Simulation summary

formula, space group, theory, energy of formation [eV/atom]
orthorhombic TiPd5Au6, "Cmmm, #65", r2SCAN meta-GGA, -0.24
monoclinic MnTiS4, "P2/m, #10", r2SCAN+rVV10, -1.12
Ca3SeF3, R-3, r2SCAN meta-GGA, -3.30
orthorhombic V12Ga3Al, "Pmmm, #47", r2SCAN meta-GGA, -0.23
orthorhombic K2NaScAs2, "Ibam, #72", r2SCAN+rVV10, -0.93
RbNa3Pa4O12, Im-3, r2SCAN meta-GGA, -3.31
orthorhombic C12H8N2O4Zn, "Fdd2, #43", r2SCAN+rVV10, -0.33
cubic V6PtSi, "Pm-3, #200", r2SCAN meta-GGA, -0.48
rhombohedral Rb2Mg3NpF12, "R-3m, #166", r2SCAN+U, -3.67
orthorhombic TaCoB, "Pnma, #62", r2SCAN meta-GGA, -0.57
ScFe4B, P6/mmm, r2SCAN meta-GGA, -0.18
tetragonal TaRh2Pt6, "P42/mnm, #136", r2SCAN meta-GGA, -0.43
rhombohedral Y16Mg3Ni4Al, "R3m, #160", r2SCAN meta-GGA, -0.21
C15 HfCr2, -, r2SCAN meta-GGA, 0.09
V3Mn8In, P3m1, r2SCAN meta-GGA, 0.06
monoclinic Ba3BiRuIrO9, "Cc, #9", r2SCAN meta-GGA, -1.96
monoclinic CuPaBO5, "C2/c, #15", r2SCAN meta-GGA, -2.63
LaCe2GeN5, I4/mcm, r2SCAN meta-GGA, -1.31
hexagonal BaIr, "P63/mmc, #194", r2SCAN+rVV10, -0.25
cubic LiCu3TiSe4, "P-43m, #215", r2SCAN meta-GGA, -0.83
orthorhombic Pb2MnF11, "Ibam, #72", r2SCAN meta-GGA, -2.17
orthorhombic ErNiAl4, "Cmcm, #63", r2SCAN meta-GGA, -0.58
rhombohedral RhPd2Cu, "R3m, #160", r2SCAN meta-GGA, 0.03
orthorhombic La2NiRu, "Amm2, #38", r2SCAN meta-GGA, -0.23